| Formula | Symmetry | Theory | Formation energy [eV atom⁻¹] |
|---|---|---|---|
| AgInTeS | I212121 | PET-OMat-S+D3(BJ) (machine-learned potential) | -0.32 |
| Ni$_2$ZrSc$_3$ | #123 | HSE | -0.31 |
| FeIr4Al3 | P4/mmm | LDA | -0.69 |
| Ti2Fe | I4/mmm | r²SCAN | -0.10 |